With r2SCAN+rVV10, we obtain for the (010) facet of Mn₃Ru₂CoAs₃ (manganese ruthenium cobalt arsenide) (Amm2) (22.0 Å film) a near-Fermi-level density of states (DOS, window half-width ≈ 0.2 eV) of 0.424 states/eV per atom, a spin polarization P close to the Fermi level of -4.12 % and a largest local magnetic moment (spin contribution) of 4.096 Bohr magnetons.